Calculated properties

Within r2SCAN+rVV10, monoclinic CrUSe4 (P2/m, No. 10) is found to have a heat of formation of -1.1 eV per atom.

rhombohedral Ca3TaNb3N8 (R-3m, No. 166) was studied in r2SCAN, where its heat of formation equals -1.3 eV per atom.

Within r2SCAN+rVV10, tetragonal Y4ScTe5 (I4/m, No. 87) is found to have a σ_abs/V for a small spherical nanoparticle in water at λ = 400–700 nm of 26 μm²/μm³ and a σ_abs/V for a small spherical nanoparticle in water at λ = 700–1350 nm of 17 μm²/μm³.

Within r2SCAN, tetragonal Sr2CuAu3Al4 (P-4m2, No. 115) is found to have an average net Bader charge per Sr atom of 1.40 e, an average net Bader charge per Cu atom of -0.95 e, an average net Bader charge per Au atom of -2.53 e and an average net Bader charge per Al atom of 1.43 e.

Within r2SCAN, trigonal Ca3Au4In2Ga2 (P-3m1, No. 164) (remark: metallic, and in good metals electrons carry most of the heat) is found to have a Pugh's ratio B/G of 2.69, a longitudinal sound velocity v_L of 3.32 km/s, a transverse speed of sound of 1.66 km/s, an average speed of sound of 1.86 km/s, a Debye temperature θ_D of 195 K and an amorphous limit of the lattice thermal conductivity of 0.46 W m⁻¹ K⁻¹.

orthorhombic CsLiAc2O4 (Cmcm, No. 63) was studied in r2SCAN, where its r2SCAN E_g w/o SOC equals 3.49 eV.

V5Al (Cmmm) was studied in r2SCAN, where its EFG V_zz (Al) equals 1.45 ×10²¹ V/m², its Al quadrupolar asymmetry parameter η_Q equals 0.53, its magnitude of C_Q(Al) equals 5.13 MHz and its highest ν_NQR(Al) equals 1.47 MHz.

Within r2SCAN+SOC, tetragonal Na4OBr2 (I4/mmm, No. 139) is found to have a r2SCAN+SOC band gap of 2.66 eV.

monoclinic CuHgUI6 (C2, No. 5) was studied in r2SCAN+rVV10, where its mean Cu Bader volume equals 16.3 Å^3, its mean Hg Bader volume equals 27.2 Å^3, its mean U Bader volume equals 22.9 Å^3 and its mean I Bader volume equals 45.0 Å^3.

hexagonal Y2IrAl3 (P6_3/mmc, No. 194) was studied in r2SCAN, where its elastic constant C11 equals 193 GPa, its elastic constant C12 equals 52.2 GPa, its elastic constant C13 equals 72.6 GPa, its elastic constant C33 equals 230 GPa and its elastic constant C44 equals 90.9 GPa.

Within r2SCAN, triclinic Ag2HgNpO6 (P-1, No. 2) is found to have an effective mass of holes in a direction inclined at 17° to [1−1−1] of 1.8 m_e, a hole effective mass at 19 degrees from the crystallographic c direction of 2.5 m_e and an effective mass of holes in a direction inclined at 26° to [111] of 9.8 m_e.

α-cesium hydrogen fluoride was studied in r2SCAN+SOC, where its r2SCAN+SOC band gap equals 7.30 eV.

Within r2SCAN, trigonal Ba5Pd2O9 (P321, No. 150) is found to have a n(Ba 5p) per atom summed over filled states of 5.8, an occupied Ba 5p band center relative to the valence band maximum of -11.22 eV, a n(Pd 4d) per atom summed over filled states of 8.0, an occupied Pd 4d band center relative to the valence band maximum of -3.81 eV, a n(O 2p) per atom summed over filled states of 5.2 and an occupied O 2p band center relative to the valence band maximum of -2.12 eV.

Within r2SCAN+rVV10 shifted to the HSE06 gap, monoclinic Cs4SBrF (P2_1/m, No. 11) is found to have a refractive index at 589 nm for light polarized along b of 1.78, a refractive index at 589 nm in a direction 34° from the a axis of 1.81 and a refractive index at 589 nm at 54° to the c axis of 1.83.

Within r2SCAN, NbGe2 (Fddd) is found to have a mean ε2 over 800–2500 nm (interband only, no Drude term) of 23.

Mg2In8Sn (P4/mmm) was studied in r2SCAN (remark: metallic, and in good metals electrons carry most of the heat), where its Pugh's ratio B/G equals 5.11, its longitudinal sound velocity v_L equals 2.94 km/s, its transverse speed of sound equals 1.16 km/s, its average speed of sound equals 1.31 km/s, its Debye temperature θ_D equals 132 K and its amorphous limit of the lattice thermal conductivity equals 0.34 W m⁻¹ K⁻¹.

Within r2SCAN, rhombohedral YIr3Si7 (R-3c, No. 167) is found to have an imaginary part of the dielectric constant due to interband transitions at 0.5 eV of 0.01, an imaginary part of the dielectric constant due to interband transitions at 0.75 eV of 1.2, an imaginary part of the dielectric constant due to interband transitions at 1 eV of 6.0, an imaginary part of the dielectric constant due to interband transitions at 1.25 eV of 7.6, an imaginary part of the dielectric constant due to interband transitions at 1.5 eV of 12 and an imaginary part of the dielectric constant due to interband transitions at 2 eV of 16.

Within r2SCAN, orthorhombic Y2CuZn2 (Immm, No. 71) is found to have a heat of formation of -0.3 eV per atom.

Within r2SCAN+rVV10, monoclinic Tl3TmSb2Se6 (C2/m, No. 12) is found to have a cell volume per atom of 28 Å^3/atom.

orthorhombic Nb6WIr (Amm2, No. 38) was studied in r2SCAN (remark: metallic, and in good metals electrons carry most of the heat), where its Pugh's ratio B/G equals 2.81, its longitudinal sound velocity v_L equals 5.34 km/s, its transverse speed of sound equals 2.62 km/s, its average speed of sound equals 2.94 km/s, its Debye temperature θ_D equals 340 K and its amorphous limit of the lattice thermal conductivity equals 0.89 W m⁻¹ K⁻¹.

orthorhombic Na4Cr2O8·3H2O (Fdd2, No. 43) was studied in r2SCAN, where its mean Na Bader volume equals 8.6 Å^3, its mean Cr Bader volume equals 7.1 Å^3, its mean O Bader volume equals 17.5 Å^3 and its mean H Bader volume equals 1.9 Å^3.

Within r2SCAN, orthorhombic MgZr3O (Cmcm, No. 63) is found to have a mean Mg Bader volume of 7.3 Å^3, a mean Zr Bader volume of 24.9 Å^3 and a mean O Bader volume of 10.5 Å^3.

C8H24AsGaSi2 (P-1) was studied in HSE06, where its calculated min. direct gap equals 5.06 eV and its calculated band gap in the presence of spin-orbit coupling equals 5.05 eV.

Within r2SCAN+rVV10, Sr2BiSbS5 (Cmc21) is found to have a n(Bi 6s) per atom summed over filled states of 2.0, an occupied Bi 6s band center relative to the valence band maximum of -11.12 eV, a n(Bi 6p) per atom summed over filled states of 2.2, a n(Sb 5s) per atom summed over filled states of 1.9, an occupied Sb 5s band center relative to the valence band maximum of -8.86 eV and a n(Sb 5p) per atom summed over filled states of 2.4.

Within r2SCAN, orthorhombic Ca2AgIn5 (Cmcm, No. 63) is found to have a product of resistivity and electron mean free path along the least favourable axis of 46.6 ×10⁻¹⁶ Ω m².

monoclinic Ca16Mg12Al (Cm, No. 8) was studied in r2SCAN, where its cell volume per atom equals 32 Å^3/atom.

Within r2SCAN+rVV10, triclinic C9H9BrN2O4 (P-1, No. 2) is found to have an EFG V_zz (Br) of 78.1 ×10²¹ V/m², a Br quadrupolar asymmetry parameter η_Q of 0.08, a magnitude of C_Q(Br) of 583 MHz and a highest ν_NQR(Br) of 292 MHz.

Within r2SCAN, delafossite AgScO2 is found to have a calculated min. direct gap of 3.26 eV.

Within r2SCAN, tetragonal BaMgRhZn2 (P4/mmm, No. 123) is found to have a CIELAB lightness L* of 68, a CIE 1976 a* coordinate of -3, a color parameter b* of 3 and a CIELAB chroma of 4.

Within r2SCAN, PdRhSe3 (R-3) is found to have a N_4d(E_F) of Pd in states/(eV·Pd atom) of 0.66, a N_4d(E_F) of Rh in states/(eV·Rh atom) of 0.65 and a N_4p(E_F) of Se in states/(eV·Se atom) of 0.50.

Within r2SCAN+rVV10, orthorhombic SrSnS2 (Pmn2_1, No. 31) is found to have an E_hull of 65 meV/atom, a cohesive energy of 4.34 eV per atom, a crystal density of 4.29 g cm⁻³ and a spin-orbit-corrected formation energy per atom of -1.441 eV per atom.

Within r2SCAN, monoclinic Sc2Cr4Ni3C3 (C2/c, No. 15) is found to have a net magnetization of 0.6 Bohr magnetons per atom.